[r2SCAN+rVV10] Ba2CdZnO2S2 in P3m1: electron band mass = 0.27 m₀
[MS-PBEl] Ni2CuSb, (110) film, about 10 Å thick: DOS near E_F (about ±0.2 eV) = 0.587 states/eV per atom
[WC] (100) Ag2TeI4 surface in I4/m, 16.0 Å film: ionization potential = 5.91 eV
[r2SCAN+D3(BJ)-ATM] MgZn2WO6 in R3, neutral H at an interstitial site (H_i), 40-atom cell: total spin moment per cell = 1 μB, largest atomic spin magnetic moment = 0.423 μB